First-principles data

The reaction aniline → NHPh* + H* (by N-H scission, opening one of the surface's Si-N bonds) on amorphous Si₃N₄ surface with 4.3 NH₂ nm⁻² and 4.3 NH nm⁻² (1.16 nm² cell, gas at 10 Pa) was studied in transition-state theory on HSE06-D3(BJ)//r²SCAN+rVV10 (remark: r2SCAN+rVV10 missed its lab check on sticking probabilities; its edge-sharing tetrahedra may be unusually reactive; one patch of a glass that a learned potential made; the adsorbed and transition states count from slightly different forms of the surface; the slab has a lower form), where its Arrhenius parameter Ea for the rate constant from the adsorbed state at 250 °C equals 1.48 eV, its base-10 logarithm of the unimolecular rate constant from the adsorbed state in s⁻¹ at 250 °C equals -2.4 and its base-10 logarithm of the per-site forward rate in s⁻¹ at 250 °C, assuming no reverse reaction equals -6.7.

Within RPBE, the manganese–vacancy pair moving on the tantalum sublattice in WC-type tantalum nitride (path: the lowest for long-range travel within one plane) (remark: not checked against measurements) is found to have a minimum eigenvalue of ΔPij = Pij(saddle) − ⟨Pij(ground state)⟩, averaged over orientations, P being the elastic dipole tensor (positive for expansion) of 1.2 eV, a ΔP2 (ΔP1 ≤ ΔP2 ≤ ΔP3), principal values of the saddle-point elastic dipole minus the orientation-averaged ground-state dipole, positive = expansive of 2.0 eV and a maximum eigenvalue of the elastic dipole difference P_saddle − ⟨Pgs⟩, with ⟨ ⟩ the average over orientations (positive = expansive) of 15.2 eV.

Within rev-vdW-DF2, cyclo[C(CH₂)CHCHCHCHCH]* + O* → cyclo[C(CH)CHCHCHCHCH]* + OH* on Mo(110) is found to have a d(C–H) at the transition state for the bond being cleaved of 1.56 Å, a H-O separation at the saddle point for the nascent bond of 1.24 Å, a ν_imag of the transition state (magnitude, slab frozen) of 1472 cm-1, a net QTAIM charge on the adsorbate in the transition state of -2.31 e and a zero-point energy contribution to the forward activation barrier of -0.14 eV.

Pca2₁ Hf₀.₅Zr₀.₅O₂ with Y on 12.5% and W on 6.25% of the cation sites (stress-free, one quasi-random Hf13Zr13Y4W2O64 cell) was studied in PBEsol, where its mean static k value at fixed strain equals 25.8, its εa at fixed strain (static, long axis) equals 21.8, its clamped static relative permittivity along b equals 29.0 and its static dielectric constant along the polar c axis at fixed strain equals 26.7.

Within transition-state theory on r²SCAN+rVV10, the reaction Hf(NMe2)4 → Hf(NMe2)3* + NMe2* (Hf(NMe2)4 = tetrakis(dimethylamido)hafnium) at a full inhibitor layer of 1,3-dimethylimidazol-2-ylidene (bound by IMe → C5H7N2* + ½ H2; 3.8 per nm²), less one molecule per cell, on bare ruthenium(0001) (1.57 nm² cell, gas at 10 Pa) (remark: not checked against measurements; from a constrained structure, not a true saddle; with estimated vibrations) is found to have a lg(A/s⁻¹) for the forward reaction of the adsorbed reactant, T = 250 °C of 8.6 and a base-10 logarithm of the unimolecular rate constant from the adsorbed state in s⁻¹ at 250 °C of -41.4.

A substitutional hafnium atom in diamond-cubic germanium (neutral, Hf relaxed off the site, like an interstitial beside a vacancy, 1e20 defects/cm³) was studied in HSE06 (partly with r²SCAN force constants) + T-matrix and Boltzmann transport (remark: the same calculation in r2SCAN missed its lab check; rough, as its electronic state depends on the k-points), where its average phonon-defect scattering rate at 0.5 THz due to the mass difference only equals 0.024 ns⁻¹, its average phonon-defect scattering rate at 1 THz due to the mass difference only equals 0.53 ns⁻¹, its average phonon-defect scattering rate at 1.5 THz due to the mass difference only equals 6.4 ns⁻¹, its average phonon-defect scattering rate at 2 THz due to the mass difference only equals 55 ns⁻¹, its average phonon-defect scattering rate at 3 THz due to the mass difference only equals 21 ns⁻¹ and its average phonon-defect scattering rate at 4 THz due to the mass difference only equals 8.8 ns⁻¹.

the Ga_Nb defect 2.2 Å below the Nb(110) surface was studied in rev-vdW-DF2, where its vertical position of Ga above the clean surface's outermost atoms equals -2.30 Å, its displacement Δr of Ga from its nominal lattice site equals 0.05 Å, its shortest Ga–Nb distance equals 2.83 Å, its Bader effective charge of Ga equals -0.59 e and its largest shift in a host atom's position equals 0.10 Å.

the gas-phase reaction SiH4 → SiH3 + H was studied in a collision-limit estimate on r²SCAN-D4//PBE0-D3(BJ) (remark: not checked against measurements), where its maximum possible log10 k∞ at 200 °C, k∞ in s⁻¹ equals -23.1, its maximum possible log10 k∞ at 300 °C, k∞ in s⁻¹ equals -16.0 and its maximum possible log10 k∞ at 400 °C, k∞ in s⁻¹ equals -11.1.

Within PBEsol on r²SCAN geometries, substitutional Ag on the Nb site in amorphous NbN (mean over sites) (remark: not checked against measurements; a learned potential made the glass; some hops differ from the host atom's; sites were chosen for an easy hop of the host's atom) is found to have a binding energy to a neighboring Nb vacancy (positive = attractive) of 0.33 eV.

Randomly placed Ca atoms on Si sites in CaSi2 (R-3m) (6.1 per 100 lattice sites, or 9% of the Si sites) was studied in r²SCAN on PBEsol geometries (remark: the lattice partly rebuilt itself on relaxing; a cell changed shape, which a film might not allow), where its Fermi-level DOS per atom equals 0.23 states/(eV atom).

gaseous SeO3⁺ (doublet, cation of: selenium trioxide) was studied in ωB97X-D3(BJ), where its harmonic wavenumber of normal mode 1 of 6 in order of increasing frequency equals 232 cm-1, its harmonic wavenumber of normal mode 2 of 6 in order of increasing frequency equals 234 cm-1, its harmonic wavenumber of normal mode 3 of 6 in order of increasing frequency equals 304 cm-1, its harmonic wavenumber of normal mode 4 of 6 in order of increasing frequency equals 736 cm-1, its harmonic wavenumber of normal mode 5 of 6 in order of increasing frequency equals 1038 cm-1 and its harmonic wavenumber of normal mode 6 of 6 in order of increasing frequency equals 1157 cm-1.

Within LAK on r²SCAN geometries, an O atom (bonded to 2 In and 1 Zn; 3.36 Å from the defect) at interstitial H (charge -1; as a hydroxyl; nearest metals Ga at 2.5 Å, In at 2.7 Å, Zn at 3.0 Å, In at 3.4 Å and In at 3.5 Å) in amorphous InGaZnO4 (cooled at 270 K/ps) (remark: such values missed their lab check; a learned potential made the glass; it may ionize in a larger cell; metals trap two of the electrons, and in HSE06 such forms are almost never as stable as charge +1) is found to have an oxygen-17 quadrupolar coupling C_Q of 5.13 MHz.